First-principles data

r2SCAN+rVV10 on rescaled r2SCAN geometries gives one carbon atom captured by a single vacancy in Ag (Fm-3m, cubic) (C 6-fold coordinated to Ag, vacancy creation included, relative to C in diamond) (remark: not checked against measurements; a site further from the vacancy may bind it more) a solution energy (without zero-point energy) of 4.99 eV.
r2SCAN on HSE06 geometries gives the Mg–Cu complex (Mg_Al–Cu_i) in alpha-Al2O3 (R-3c, rhombohedral) (charge -1, spin 1/2, about C3 symmetry, nucleus: Al with 3 O at 1.79 Å and 1 Cu at 2.12 Å, with the most spin) (remark: this charge is never the stable one; the isotropic part lacks core polarization) an isotropic ²⁷Al hyperfine coupling a of 1126 MHz and an axial ²⁷Al hyperfine coupling b (A∥ = a + 2b) of 32.9 MHz.
HSE06 on r2SCAN geometries gives an O atom (bonded to 2 Ga and 1 Zn at 1.83 to 2.00 Å) in amorphous gallium zinc oxide with an atomic Ga:Zn ratio of 2:1 (pristine structure from quench run 4) (remark: such values missed their lab check; a learned potential made the glass) a quadrupole coupling C_Q of ¹⁷O of 5.74 MHz.
r²SCAN gives an O atom (bonded to 3 In and 1 Ga; 3.01 Å from the defect) at two interstitial H from a split H2 (charge 0; as one H on metal and a hydroxyl; the metals nearest to either H are In at 1.7 Å, Ga at 2.5 Å, In at 2.7 Å, In at 2.8 Å and In at 3.0 Å) in amorphous In-Ga oxide (In:Ga = 2:1) (remark: not checked against measurements; a learned potential made the glass; with the core hole its sign may differ) an initial-state O 1s binding-energy shift (relative to its element's mean in the defect-free film) of 0.36 eV and an initial-state O 1s binding-energy shift (relative to the same atom without the defect) of -0.21 eV.
r2SCAN+rVV10 predicts that a shorted capacitor of tetragonal (P4mm) PbTiO3 (001) between Ru-ended RuAl(001) electrodes (16 cation planes thick, ending in TiO2 below and PbO above, CsCl-type RuAl strained to fit the film, abrupt single-domain model, polarized toward the top interface, planes counted from the interface that the polarization points away from) (remark: not checked against measurements; the electrode is strained by up to 8.0%) has an out-of-plane polar cation-anion offset in cation plane 1 of 0.34 Å, an out-of-plane polar cation-anion offset in cation plane 2 of 0.44 Å, an out-of-plane polar cation-anion offset in cation plane 3 of 0.33 Å, an out-of-plane polar cation-anion offset in cation plane 4 of 0.46 Å, an out-of-plane polar cation-anion offset in cation plane 5 of 0.33 Å and an out-of-plane polar cation-anion offset in cation plane 6 of 0.46 Å.
ωB97M-V/C-PCM//B3LYP-D4 predicts that the aqueous cleavage of the Si-Ge bond of Si(OH)2-Ge on an edge of a ten-atom cage cut from silicon and capped with H, as on a (100) face, with Si elsewhere (a cluster model of SiGe) by F⁻ (3 added explicit waters, c(etchant) = 1 mol/L, along the associative path) (remark: this method missed its lab check; ωB97M-V's barriers for Ge and SiGe are far above those from measured etch rates) has a Gibbs energy barrier at 25 °C (largest rise from the reactants or any minimum reached first) of 28.1 kJ/mol and a log10 of the Eyring rate per bond in s⁻¹ (25 °C, 1 mol/L of etchant) of 7.9.
HSE06 on r2SCAN geometries predicts that an In atom (bonded to 5 O; to 4 O without the defect; 2.72 Å from the defect) at interstitial H (charge -1; as a hydroxyl; nearest metals Ga at 2.5 Å, In at 2.6 Å, In at 2.7 Å, In at 3.0 Å and In at 3.2 Å) in In-Ga-Zn oxide (amorphous, 2:3:1 metal atomic ratio) (remark: such values missed their lab check, which had only other elements; a learned potential made the glass; it may ionize in a larger cell; metals trap two of the electrons, and in HSE06 such forms are almost never as stable as charge +1) has a quadrupole coupling C_Q of ¹¹⁵In of -245 MHz.
ωB97M-V//ωB97X-D3(BJ) gives the insertion channel of the gas-phase GeH2 + HfI4 reaction leading to Hf(GeH2I)I3 (remark: this method missed its lab check on transition metals' reaction enthalpies; the bond is only partly broken in the product) a reaction enthalpy at 298 K of -111.6 kJ/mol, a Gibbs energy of reaction at 100 °C and 1 bar of -57.7 kJ/mol, a Gibbs energy of reaction at 200 °C and 1 bar of -42.9 kJ/mol, a Gibbs energy of reaction at 300 °C and 1 bar of -28.3 kJ/mol and a Gibbs energy of reaction at 400 °C and 1 bar of -13.8 kJ/mol.
r2SCAN molecular dynamics predicts that the recoil ejection of AlO from the surface of (111) surface of aluminum, initially bare, with 21.8 oxygen atoms added per square nanometer (outward-normal kick to the whole AlO group incl. shared ligands, 4 Al-Al, 3 Al-O and 2 O-Al bonds to the surface, Al 0.66 Å below the highest atom, 0.83 nm² cell, 0 K, single trajectory at 15.28 eV recoil) has a magnetic moment within the AlO's atomic spheres (at 6.63 fs) of 0.00 μB, a magnetic moment within the AlO's atomic spheres (at 13.69 fs) of 0.00 μB, a magnetic moment within the AlO's atomic spheres (at 20.09 fs) of 0.00 μB, a magnetic moment within the AlO's atomic spheres (at 28.7 fs) of 0.05 μB, a magnetic moment within the AlO's atomic spheres (at 39.49 fs) of 0.17 μB and a magnetic moment within the AlO's atomic spheres (at 50.92 fs) of 0.32 μB.
r2SCAN+rVV10 predicts that the band of the N-C stretch of CH3 bonded to N (mixed with the C-C stretch of CH3 bonded to C; 3 modes per cell) at the reacting site after the step Si-H* + Hf(NEtMe)4 → Si-Hf(NEtMe)3* + HNEtMe on Si0.5Ge0.5(100)-(2×1), with one H on each dimer atom (1.2 nm² cell) (remark: one random arrangement of the alloy; the product may have lower forms) has a harmonic wavenumber (intensity-weighted mean) of 990 cm-1.
LDA on r2SCAN+rVV10 geometries gives the 6-cation-layer CeO2(100) slab (fluorite, Fm-3m) in vacuum (HF coverage of 3 per 29 Å² on each side) (remark: not checked against measurements; some molecules are loosely bound and turn easily; sensitive to the arrangement of H) a magnitude of the difference between its faces' vacuum levels of 0.00 eV.
RPBE//rev-vdW-DF2 gives AlCpI2 adsorbed on Al/Cu-terminated η2-CuAl(001) (axes b < c < a) (remark: the same calculation in rev-vdW-DF2 missed its lab check; an adsorbate's ring lies on the surface, and has nearly left its metal) an adsorption energy (negative if bound) of -1.03 eV and a formation energy (against Al(s), CH4(g), HI(g) and H2(g)) of 3.59 eV.